Ga3P2As (space group P3m1), +1.8% shear strain between [1-100] and [0001] by PW91 → hole mass (harmonic mean over directions) 0.172 m_e